Computed values

With r2SCAN, we obtain for the O$_{\mathrm{N}}$ defect in monoclinic Al$_7$InN$_8$ in Cm, no. 8 (chemically ordered alloy, 4b position with a first shell of 3 Al and 1 In at a mean radius of 1.92 Å) (remark: this charge state isn't settled) a distance from the O atom to its nearest neighbour, Al (charge 0) of 1.83 Å and a displacement of the O atom from the lattice site (charge 0) of 0.31 Å.

With r²SCAN+rVV10, we obtain for O on Sb's site in AlSb in F-43m a distance from the O atom to its nearest neighbour, Al (charge 0) of 1.92 Å, a displacement of the O atom from the lattice site (charge 0) of 0.68 Å, a distance from the O atom to its nearest neighbour, Al (charge -1) of 1.88 Å and a displacement of the O atom from the lattice site (charge -1) of 0.87 Å.